* Si, interstitial tantalum atom, charge 0, spin 1/2, about C3v symmetry, nucleus: Si with 4 Si at 2.35 to 2.48 Å and 1 Ta at 2.73 Å, 2.73 Å from the atom with the most spin, mean of 3 alike: HSE06 (remark: sensitive to the k-mesh) net spin on the atom (in its Voronoi cell) 0.074 electrons, net s spin on the atom (in its PAW sphere) 0.001 electrons, net p spin on the atom (in its PAW sphere) 0.027 electrons